intermetallic NiAu₂Zn, (110) surface slab, ~8 Å thick by rev-vdW-DF2 → calculated band gap 0.00 eV
intermetallic V₁₀Mo (space group C2/m, No. 12), (001) face, film 16.8 angstroms in thickness by r2SCAN+SOC → work function 3.87 eV
intermetallic CaZnGa₃ (space group I4mm, No. 107), (100) face, film 8.3 angstroms in thickness by DFT (PBEsol) → surface energy 0.94 J/m²
indium gallium aluminum nitride (In₃GaAl₄N₈) (space group P3m1, No. 156), V_Al (q = 0) center (site 2 of 4), simulation box of 48 atoms by B3LYP (remark: doubtful: the k-mesh, or the interpolation on it, may be too coarse) → calculated widest gap near the Fermi level 0.479 eV, net spin moment of the cell 1 μB, largest spin moment on one atom 0.537 μB
Mn2IrCo2PtAl2 (space group P-4m2), Ru substituting for Co (site 1 of 2), 1 in 8 by DFT (PBEsol) → lattice constant a 4.165 Å, lattice constant c 5.877 Å, mean distance from the doped site to its 8 nearest neighbours 2.572 Å, change in volume per atom 0.723 %
NaBiTi2O6 (space group P4mm), neutral Na vacancy, 40-atom cell by hybrid DFT (HSE06) → calculated widest gap near the Fermi level 3.838 eV, calculated gap between filled and empty levels 0.000 eV [measured: undoped Na0.5Bi0.5TiO3 (alloy, R3c): optical gap 3.03 eV (ceramic, UV-visible)]
hafnium titanium telluride (HfTiTe₄) (space group Imma, No. 74), Nb_Hf center, substituted fraction x = 1/4 by DFT (r2SCAN) → lattice constant a 7.947 Å, lattice constant b 7.997 Å, lattice constant c 11.23 Å, mean distance from the doped site to its 6 nearest neighbours 2.822 Å, change in volume per atom -1.880 %
intermetallic Ti₃Nb₂ (space group I4/mmm, No. 139), V_Nb (q = 0) center, simulation box of 25 atoms by r2SCAN+SOC → density of states within about 0.4 eV of the Fermi level 1.227 states/eV per atom
platinum palladium telluride (PtPd₂Te₆) (space group R3̄, No. 148) by optPBE-vdW → calculated band gap 0.00 eV
chromium boride (CrB₂) (space group R3̄m, No. 166), (112̄0) face, film 7.2 angstroms in thickness by DFT (PBEsol) → surface energy 3.66 J/m²
Rh2Pt (space group P-3m1), (0001) surface, 13.2 Å film by hybrid DFT (HSE06) → calculated band gap 0.00 eV
Sn₂Be₂PAs₃ (space group C2, No. 5), Pb_Sn center, 10% Pb-doped by hybrid DFT (HSE06) → calculated widest gap near the Fermi level 1.218 eV, calculated gap between filled and empty levels 1.218 eV
YMn2Al2C (space group P4/mmm), Si substituting for C, 1 in 4 by DFT (r2SCAN) → density of states within about 0.4 eV of the Fermi level 0.446 states/eV per atom, spin polarisation near the Fermi level -20.59 %, net spin moment of the cell 7.824 μB, largest spin moment on one atom 2.102 μB
lanthanum yttrium aluminum carbide (LaY₂AlC) (space group P4/mmm, No. 123), V_C (q = 0) center, 40-atom host supercell, chemical potentials taken from the elemental phases by DFT (PBEsol) → defect formation energy 0.71 eV
cadmium zinc sulfide (CdZn₃S₄) (space group Cm, No. 8), (010) face, film 3.9 angstroms in thickness by GAM → electron affinity 3.30 eV
TiOBr (space group Pmmn, No. 59), Cl_Br center, substituted fraction x = 1/8 by DFT (r2SCAN) (remark: doubtful: the average over energy may be far from the value at the Fermi level itself, and can even change the other way) → density of states within about 0.4 eV of the Fermi level 0.473 states/eV per atom
intermetallic Rh₃Cu (space group R3̄m, No. 166), (112̄0) face, film 8.0 angstroms in thickness by DFT (LDA) (remark: doubtful: it includes the strain energy of another functional's geometry) → surface energy 2.80 J/m²
Sn4GeSi3 (space group Amm2), neutral F interstitial, 32-atom cell, from the pure elements by hybrid DFT (HSE06) (remark: doubtful: it includes the strain energy of another functional's geometry) → defect formation energy -2.14 eV
chalcopyrite CdSiAs₂, Te_Cd center, substituted fraction x = 1/8 by DFT (r2SCAN) → calculated widest gap near the Fermi level 0.511 eV, calculated gap between filled and empty levels 0.511 eV [measured: undoped CdSiAs2 (I-42d): band gap 1.6 eV]
intermetallic Cr₄Fe₅ (space group I4/mmm, No. 139), vanadium-on-chromium substitution, substituted fraction x = 1/12 by DFT (PBEsol) (remark: doubtful: the cells may be in different spin or electronic states, so their differences needn't come from the stated change) → substitution energy -0.46 eV
Sr3NbAl2O9 (space group P-3m1) by DFT (PBEsol) → density of states within about 0.4 eV of the Fermi level 0.346 states/eV per atom
lanthanum molybdenum oxide (La₂MoO₆) (space group P2₁/c, No. 14), V_Mo (q = 0) center, simulation box of 36 atoms by DFT (r2SCAN) → net spin moment of the cell 6 μB, largest spin moment on one atom 1.000 μB
yttrium manganese aluminum silicide (Y₃MnAl₃Si₂) (space group P6̄2m, No. 189) by MS2 → energy of formation -0.63 eV per atom
Ge₃Se₂S (space group Amm2, No. 38) by hybrid DFT (HSE06) → density of states within about 0.4 eV of the Fermi level 0.057 states/eV per atom